At the r²SCAN+rVV10 level, Pb on the Mo site (Pb_Mo) in cubic Nb2MoRu in Fm-3m (site fraction 1/8) shows a ΔE_sub of 2.59 eV.

At the N12 level, monoclinic Pb4S3Se in P2_1/m shows a calculated electronic band gap of 0.57 eV.

According to optB88-vdW, the (001) surface of Sr4RhAg in C2/c (11.5 Å film) has a WF of 1.28 eV.

At the GAM level, Fe5Ag3PtNi in Pmm2 (remark: doubtful: it includes the strain energy of another functional's geometry) shows a mixing energy relative to Fe5Pt4Ni and Fe5Ag4Ni in the Pmmm structure of -1.756 meV per atom.

According to DFT (r2SCAN), tetragonal Mn2Fe2Co3 in I4/mmm has a V/N of 11.3 Å³/atom.

At the hybrid DFT (HSE06) level, the tetragonal Mg6AuGa (100) surface in I4/mmm (4.9 Å thick) (remark: doubtful) shows a WF of 3.88 eV.

At the hybrid DFT (HSE06) level, monoclinic Fe4Pt4Pd2Mn5Ni in P2/m (remark: not the ground state; doubtful: it includes the strain energy of another functional's geometry) shows a mixing energy relative to Fe2Pt2PdNi3 and Fe2Pt2PdMn3 in the C2/m structure of -38.72 meV per atom.

At the DFT (r2SCAN) level, the monoclinic W7Mo5 (100) surface in C2/m (13.3 Å thick) shows a specific surface energy of 3.27 J/m^2.

According to DFT-PBEsol, the orthorhombic Ba5Ca (010) surface in Amm2 (6.4 Å thick) (remark: doubtful: the cells may differ in a second way, such as a distortion that only some of them made, so their differences needn't come from the stated change) has an average DOS within approximately ±0.2 eV of the Fermi level of 1.699 states/eV per atom.

At the rev-vdW-DF2 level, W4S4Te3Se in Cm shows a formation energy of -0.51 eV atom⁻¹.

At the hybrid DFT (HSE06) level, Cl on the O site (Cl_O) (2-fold site) in orthorhombic SrV3O7 in Pmmn (site fraction 1/28) shows a calculated widest band gap in the vicinity of the Fermi level of 3.184 eV, a calculated ε(lowest unoccupied) − ε(highest occupied) of 3.184 eV, a net spin magnetic moment per cell of 13 μ_B and a largest local spin magnetic moment μ_spin of 1.587 μ_B.

According to hybrid DFT (HSE06), the trigonal RuTlTeO6 (11-20) surface in P312 (10.5 Å thick) has a calculated electronic band gap of 0.00 eV.

At the hybrid DFT (HSE06) level, a neutral Sb-on-P antisite (Sb_P) (site 1 of 3) in triclinic In4P3Sb in P1 (32-atom simulation cell, with respect to the elemental phases) (remark: doubtful: it includes the strain energy of another functional's geometry) shows an E_form of 0.23 eV.

According to PET-MAD-S 1.6 (machine-learned potential), V4TiNbGa4 in P4/m has a VRH shear modulus G of 90.20 GPa, a Young's modulus (Voigt–Reuss–Hill average) of 225.6 GPa, a max. Γ phonon freq. (computed cell) of 341.0 cm-1, a mixing energy relative to V2NbGa2 and V2TiGa2 in the P4/mbm structure of -8.207 meV per atom, a polycrystalline Poisson's ratio ν (Hill average) of 0.251 and a polycrystalline longitudinal sound velocity of 6.211 km/s.

According to DFT-PBEsol, Ti on the Al site (Ti_Al) in 2H-CuAlO2 in P6_3/mmc (site fraction 1/18) has a ΔE_sub of 1.30 eV.

According to PET-OMAD-S (machine-learned potential), the orthorhombic YSc2N3 (100) surface in Pmmn (4.9 Å thick) has a specific surface energy of 2.93 J/m^2.

According to SCAN, Pb2HgSnTe4 in P2/m (remark: doubtful: it includes the strain energy of another functional's geometry) has a formation energy of -0.23 eV atom⁻¹.

According to DFT (r2SCAN), Pb substituting for In in InNbO4 in C2/m (1 in 6) has a ΔE_sub of 2.88 eV.

According to DFT-PBEsol, the orthorhombic Fe6CoPd5 (001) surface in Immm (16.8 Å thick) has a mean nearest-neighbor separation of 2.531 Å, a film thickness measured between the outermost atomic centers of 15.05 Å and a smallest interatomic separation of 2.385 Å.

According to DFT-PBEsol, a (110)-oriented film of RuB2 (thickness ≈ 7 Å, P substituted for the outermost B) has an average DOS within approximately ±0.2 eV of the Fermi level of 0.462 states/eV per atom.

At the hybrid DFT (HSE06) level, the cubic Rb2PdF6 (111) surface in Fm-3m (9.9 Å thick) shows a specific surface energy of 0.09 J/m^2.

At the MACE-MPA-0 (machine-learned potential) level, the monoclinic Ge5Si (001) surface in P2_1/m (9.7 Å film with H-terminated surfaces) shows a surface formation energy with respect to the bulk and H2 molecules of 0.194 J/m^2.

According to DFT-PBEsol, the orthorhombic Ra2AuO3 (001) surface in Immm (6.7 Å thick) has a specific surface energy of 0.48 J/m^2.

According to DFT (r2SCAN), the monoclinic AuAlS2 (001) surface in C2/c (8.8 Å thick) has a conduction band minimum below the vacuum level of 3.58 eV.

According to r²SCAN+D3(BJ), vanadium on the Ge site (site 2 of 2) in α-Ge3N4 (site fraction 1/12) has a net spin magnetic moment per cell of 1 μ_B and a largest local spin magnetic moment μ_spin of 0.801 μ_B.

According to DFT-PBEsol, Hg on the In site (Hg_In) (site 1 of 2) in monoclinic In3GaAl2Sb6 in P2 (site fraction 1/6) has a calculated ε(lowest unoccupied) − ε(highest occupied) of 0.000 eV.

According to DFT (r2SCAN), the rhombohedral Hf2TiVN4 (11-20) surface in R-3m (4.6 Å thick) has an average DOS within approximately ±0.2 eV of the Fermi level of 0.604 states/eV per atom.

According to SCAN, N on the O site (N_O) (site 1 of 8) in rhombohedral MgAl10O16 in R3m (site fraction 1/16) has a net spin magnetic moment per cell of 1 μ_B and a largest local spin magnetic moment μ_spin of 0.500 μ_B.

At the hybrid DFT (HSE06) level, the (0001) surface of Co3PtNi3 in P63/m (10.2 Å film) (remark: doubtful: the run may have ended in a false, metastable or unconverged electronic or spin state) shows a WF of 4.40 eV.

According to rVV10, hexagonal VSe2 in P-6m2 has a lattice parameter a of 3.385 Å and a c of 25.23 Å.

According to DFT-PBEsol, B substituting for N in θ-TaN in P-6m2 (1 in 18) has an average DOS within approximately ±0.4 eV of the Fermi level of 0.273 states/eV per atom.

According to MS-PBEl, the orthorhombic TaMo3CN (100) surface in Imm2 (8.5 Å thick) has an average DOS within approximately ±0.2 eV of the Fermi level of 0.561 states/eV per atom.